Compound, Symmetry, Method, Conduction-band effective mass [m0]
Ag1 Cr2 Ga1 O8, P-3, r2SCAN meta-GGA, 3.70
C₁₆H₁₃NO, P-1, r²SCAN+rVV10, 2.70
Ba3Ga2Bi4, C2/c, r²SCAN+rVV10, 0.31
C₂₀H₂₆CdN₄O₁₂S₂, P-1, r²SCAN+rVV10, 34.00
Cu1 S3 Sn1 Y1, Ama2, r2SCAN meta-GGA, 0.87
Cs1 Cu1 F8 H2, C2/m, r2SCAN meta-GGA, 11.00
Br6 In1 Na1 Sn2, P1, r²SCAN+rVV10, 0.91
I1 In1 O8 Sc2, Cmmm, r2SCAN meta-GGA, 0.56